DFT results

underdense amorphous InGaZnO4 of density 5.24 g/cm³, Zn atom (bonded to 4 O; 3.54 Å from the defect) at an O vacancy (charge 0; the missing O was bonded to 2 Ga and 1 Zn; nearest metals Ga at 1.6 Å, Ga at 1.7 Å, Zn at 2.6 Å, Ga at 3.3 Å and Zn at 3.5 Å) by r2SCAN meta-GGA (remark: such values missed their lab check; a learned potential made the glass) -> ⁶⁷Zn quadrupole coupling C_Q (eQV_zz/h) 20.3 MHz, EFG asymmetry parameter η 0.67
polar orthorhombic (Pca21) HfO2 with Ba on 3.12% of the cation sites and compensating vacancies on 1.56% of the O sites, (111) film, -1% biaxial strain, one Hf31BaO63 SQS by r2SCAN meta-GGA (remark: not checked against measurements) -> calculated band gap E_g (counting any defect levels) 4.50 eV
bare W(110) surface, Mo(CO)6 adsorbed on a full inhibitor layer of butyltrihydroxysilane (bound by Si(nBu)(OH)3 → SiC4H11O3* + ½ H2; 5.4 per nm²), less one molecule per cell,, 1.48 nm² supercell by r2SCAN+rVV10 (remark: the reference layer relaxed to a lower form) -> minimum O(molecule)–H(inhibitor) distance 2.30 Å, height of the precursor Mo atom above the topmost heavy atom of the undisturbed layer 1.8 Å, net Bader charge of the adsorbed molecule -0.14 e
IrSi (Pnma), 0.2 at.% Ir-rich by r2SCAN + dilute-defect thermodynamics (remark: this method missed its lab check on diffusion in compounds; the perfect crystal would probably distort at 0 K; a lower path may exist; the crystal distorts easily, so it may depend on the cell; may not be converged with the cell's size) -> E_a,eff(V_Ir, ∥b, 300 °C), formation + migration 5.67 eV, effective activation energy for diffusion along b via the Si antisite-vacancy pair at 300 °C (formation + migration) 10.32 eV, Q_eff for b-axis diffusion via divacancies at 300 °C, E_f + E_m 4.71 eV